compound	system	theory	remark	Ge 3d5/2 BE (vs. E$_{vac}$ of the adsorbate-free surface, one-point calibration to experiment) [eV]	ΔE$_B$(Ge 3d5/2) relative to the substrate line [eV]	Ge 3d5/2 initial-state shift vs. the substrate line [eV]	ΔBE_final(Ge 3d5/2) vs. substrate peak [eV]
bare Ge(100) in the p(2×2) buckled-dimer reconstruction	surface Ge atom (bonded to 3 Ge, and to N of the adsorbate; 0.7 Å below the adsorbate-free surface's top heavy atom) beside intact adsorbed N2H4, adsorbate coverage of 0.78 per nm²	r2SCAN ΔSCF on r2SCAN+rVV10 geometries	a 3p hole stands in for the 3d one	34.16	0.36	0.20	0.16